Simulation summary

Au2PbPSb (Amm2) was studied in DFT-PBEsol, where its heat of formation equals 0.1 eV/atom.
Within HSE06@PBE, the (0 1 0) face of AsIn3P2 (Imm2, no. 44) (film thickness 18.9 Å) is found to have a theoretical smallest valence-to-conduction band gap at the same k-point of 1.189 eV.
Within MACE-MPA-0 (machine-learned potential), the (10-10) face of Al3NbTi2 (P-3m1, no. 164) (film thickness 7.8 Å) is found to have a surface energy γ of 1.7 J m-2.
Within DFT-r2SCAN, a neutral Sb interstitial (Sb(i)) in ordered In0.8Ga0.2Sb (R3m, no. 160) (30-atom supercell) is found to have an electronic density of states near the Fermi level (within about 0.4 eV) of 0.089 states/eV per atom.
Within DFT-r2SCAN, AlLiTe2 (I-42d, no. 122) is found to have a highest Γ-point phonon frequency of the simulation cell of 338.1 1/cm.
The (0 1 0) face of NiPdSi (Amm2, no. 38) (film thickness 22.5 Å) was studied in DFT-r2SCAN, where its electron work function equals 4.9 eV.
ordered ScNbAl1.5Ga0.5Sb2 (Cm, no. 8) was studied in MACE-MPA-0 (machine-learned potential), where its volume equals 20 A^3/atom.
Within DFT-PBEsol, neutral antisite In on the Sr sublattice (InSr) (6-fold site) in Al4In3Sr11 (Fm-3m, no. 225) (36-atom supercell) is found to have an electronic density of states near the Fermi level (within about 0.4 eV) of 0.732 states/eV per atom.
Within BLYP, Zr on the Nb site (ZrNb) in B2NbTi (Amm2, no. 38) (site fraction 1/7) (remark: doubtful: it includes the strain energy of another functional's geometry) is found to have a ΔE_sub of 0.4 eV.
Cs2Pd3S4 (Fmmm) was studied in DFT-PBEsol, where its heat of formation equals -0.8 eV/atom.
Within rev-vdW-DF2, a two-dimensional crystal of Br3Fe (R-3, no. 148) (1L) is found to have a largest local spin magnetic moment μ_spin of 3.730 μ_B.
CuInSe4Zn2 (Fmm2, no. 42) was studied in DFT-PBEsol, where its volume equals 23 A^3/atom.
A neutral interstitial N atom (N(i)) in COTi2 (R-3m, no. 166) (28-atom supercell) was studied in DFT-PBEsol, where its electronic density of states near the Fermi level (within about 0.4 eV) equals 0.336 states/eV per atom.
Within DFT-PBE, a (10-10) film of ZrN (about 8 Å thick, with Hf for the outermost Zr) is found to have an electronic density of states near the Fermi level (within about 0.2 eV) of 0.390 states/eV per atom.
A two-dimensional crystal of HfPtSe2Te2 (Pm, no. 6) (1L) was studied in PBE+D3(BJ), where its average nearest-neighbour interatomic distance equals 2.623 Å, its z_max − z_min of the atomic positions equals 3.675 Å, its unit-cell edge length a equals 3.786 Å and its lattice parameter b equals 6.271 Å.
A neutral missing Al atom (VAl) (site 1 of 6) in Al12NbTa2Ti (Pmmm, no. 47) (32-atom supercell) was studied in DFT-PBE, where its mean outward displacement of first-shell atoms from the defect site equals -0.034 Å and its largest displacement of a host atom equals 0.070 Å.